Calculated properties

crystal; space group; case; theory; remark; energy of formation [eV]
intermetallic Ir2Rh9Co; #123; B_i⁰ center, 48-site supercell, all Δμ = 0 relative to the elemental phases; GGA-PBEsol; not the ground state; -0.1
MgCd3SeTe3; #160; Cd_i⁰ center, 32-site supercell, all Δμ = 0 relative to the elemental phases; r²SCAN; -; 2.2
NpH3 (neptunium hydride); #164; Va_Np⁰ center, H-rich case, periodic cell with 48 atoms; HSE; doubtful: it includes the strain energy of another functional's geometry; 1.9
Ga3Al4P7 (gallium aluminum phosphide); #146; Al_i⁰ center, 28-site supercell, all Δμ = 0 relative to the elemental phases; r²SCAN; -; 4.5
intermetallic TaW2Mo; #44; W_Mo⁰ center, 36-site supercell, all Δμ = 0 relative to the elemental phases; BEEF-vdW; doubtful: it includes the strain energy of another functional's geometry; 0.0
Y2Pt4CuGe3 (yttrium platinum copper germanide); #115; Va_Pt⁰ center (site 2 of 3), 30-site supercell, all Δμ = 0 relative to the elemental phases; r2SCAN+SOC; doubtful: it includes the strain energy of another functional's geometry; 1.1
LaSc2NO2; #164; Va_N⁰ center, 24-site supercell, all Δμ = 0 relative to the elemental phases; r²SCAN; -; 5.0
Lu4Ru7Ge6 (lutetium ruthenium germanide); #229; Va_Lu⁰ center, 34-site supercell, all Δμ = 0 relative to the elemental phases; GGA-PBEsol; -; 4.5
Cd4SSe3; #6; Va_Se⁰ center (site 6 of 6), 32-site supercell, all Δμ = 0 relative to the elemental phases; TPSS; doubtful: it includes the strain energy of another functional's geometry; 2.6
Sr2MgPd4Sb3 (strontium magnesium palladium antimonide); #115; Va_Sb⁰ center (4-fold site), 30-site supercell, all Δμ = 0 relative to the elemental phases; r2SCAN+SOC; doubtful: it includes the strain energy of another functional's geometry; 3.6
La5AgS8; I-4; neutral Ag-on-La antisite (site 2 of 2), 28-atom cell, from the pure elements; SevenNet-l3i5+D3(BJ) (machine-learned potential); -; 6.2
Cd5S2Se3; Cm; neutral S vacancy (site 2 of 2), 30-atom cell, from the pure elements; HSE; -; 3.1
Sn3GeO5; #4; Va_O⁰ center (site 4 of 5), 36-site supercell, all Δμ = 0 relative to the elemental phases; GGA-PBEsol; -; 3.2
Y4SiSeS2; #10; Va_S⁰ center (site 2 of 2), 32-site supercell, all Δμ = 0 relative to the elemental phases; r2SCAN-L; doubtful: it includes the strain energy of another functional's geometry; 4.6
MgY2HfO6 (magnesium yttrium hafnium oxide); #146; Y_Hf⁰ center, 40-site supercell, all Δμ = 0 relative to the elemental phases; HSE; doubtful: it includes the strain energy of another functional's geometry; 4.2
Ti2Ta3Ge3 (titanium tantalum germanide); #193; Ti_Ta⁰ center, 32-site supercell, all Δμ = 0 relative to the elemental phases; HSE; doubtful: it includes the strain energy of another functional's geometry; -0.9